Computed values

cubic double perovskite InAgCs2Br6 was studied in r2SCAN+rVV10, where its electron density-of-states effective mass equals 0.21 m₀, its smallest principal value of the conduction-band effective mass tensor equals 0.21 m₀, its effective electron mass mn* in the direction of largest mass equals 0.21 m₀, its vertical energy gap from the conduction band edge to the next band up equals 4.33 eV, its valence-band DOS effective mass equals 3.96 m₀ and its hole effective mass in the lightest direction equals 0.64 m₀. Within r2SCAN+rVV10, Y2GeCl2 [P-3m1, #164] is found to have an E_f of -1.96 eV atom⁻¹. Within r2SCAN+rVV10, Pb3NaSbS5 [P1, #1] is found to have an E_f of -0.71 eV atom⁻¹. V12P7 [P-6] was studied in PBEsol, Reuss's bound at 300 K, where its PBEsol Reuss bulk modulus KR at 300 K equals 210.8 GPa. delafossite PtCoO2 was studied in r2SCAN+rVV10, where its theoretical density equals 11.72 g/cm^3, its ΔE vs. competing phases equals -124 meV atom⁻¹, its cohesive energy (E_coh) equals 5.32 eV atom⁻¹ and its Fermi-level density of states equals 0.10 per eV per atom. Experiment gives CdTe (F-43m) a band gap of 1.45 eV (bulk). zinc-blende CdTe was studied in r2SCAN meta-GGA, where its minimum direct band gap in r2SCAN (starting point of the model) equals 1.17 eV. the calcium tin telluride Ca3SnTe4 [I4/mmm, #139] was studied in r2SCAN+rVV10, where its magnetization M equals 0.00 μB/atom. Within r2SCAN+rVV10, Y4C2SeI2 [P-3m1] is found to have a magnetization M of 0.00 μB/atom.